NiAl [Pm-3m], free-standing (110) slab, 0.61 nm thick,, 3 atomic layers thick, top surface covered by an ordered chlorine overlayer at 8.6 atoms nm⁻² by r²SCAN (remark: this method missed its lab check on elements' work functions) -> work function (mean of the top and bottom faces) 4.69 eV
Cu(111) slab, initially bare, with O surface coverage of 4.6 atoms per square nanometre, surface unit cell of 0.66 nm² by rev-vdW-DF2//r²SCAN+rVV10 (remark: r2SCAN+rVV10 missed its lab check on level shifts) -> work function 5.89 eV, change in work function from the unmodified surface 0.83 eV
initially bare TiN(100) after replacing 5.6 N per nm² with O, surface unit cell of 0.71 nm² by rev-vdW-DF2//r²SCAN+rVV10 -> work function 2.89 eV, change in work function from the unmodified surface -0.30 eV
adlayer of atomic Al on Al-terminated γ-TiAl(110), 1.37 nm² surface supercell by rev-vdW-DF2 -> work function (17.5 per nm²) 4.44 eV, mean Bader charge per adsorbate (17.5 per nm²) -0.04 e
SiF adsorbed on Ir(211), 1.09 nm² surface supercell by rev-vdW-DF2 -> work function (5.5 per nm²) 6.22 eV, mean Bader charge per adsorbate (5.5 per nm²) 0.90 e, work function (7.3 per nm²) 6.14 eV, mean Bader charge per adsorbate (7.3 per nm²) 0.94 e, work function (9.1 per nm²) 6.30 eV, mean Bader charge per adsorbate (9.1 per nm²) 0.94 e
pseudomorphic W on Au(100), 1 monolayer by r²SCAN+rVV10 (remark: a stack has a lower form in a 2×2 cell) -> work function 5.40 eV, shortest distance from the first layer to substrate Au 2.79 Å, Bader charge per atom of the first layer 0.45 e, magnitude of the top layer's Hirshfeld spin moment per atom 0.00 μB, top layer's d-band centre relative to the Fermi level -0.12 eV
PtSi [Pnma], suspended 0.62 nm diameter [001]-oriented nanowire, 12 atoms/cell, cell formula Pt$_{6}$Si$_{6}$ by RPBE on rescaled r²SCAN geometries (remark: this method missed its lab check on elements' work functions; partly reconstructed from the ideal cut; counted from a Fermi level inside its gap) -> work function 4.65 eV
Nb [Im-3m], suspended 1.06 nm diameter [100]-oriented nanowire, 16 atoms per unit cell by RPBE on rescaled r²SCAN geometries (remark: this method missed its lab check on elements' work functions; run without spin, though it may be magnetic) -> work function 3.65 eV